monoclinic GdGa₃O₆ [#12]
functional: SevenNet-0 (machine-learned potential)
Hill shear modulus: 52.85 GPa
E_VRH: 138.3 GPa
highest Gamma-point phonon wavenumber of the calculated cell: 723.3 cm⁻¹
VRH Poisson's ratio: 0.308
longitudinal wave velocity of the polycrystalline aggregate: 5.667 km/s
polycrystalline shear wave velocity: 2.985 km/s

orthorhombic RhWO₅ [#51]
functional: MACE-MPA-0 (machine-learned potential)
Hill shear modulus: 94.36 GPa
E_VRH: 249.5 GPa
highest Gamma-point phonon wavenumber of the calculated cell: 757.9 cm⁻¹
VRH Poisson's ratio: 0.322
longitudinal wave velocity of the polycrystalline aggregate: 7.041 km/s
polycrystalline shear wave velocity: 3.608 km/s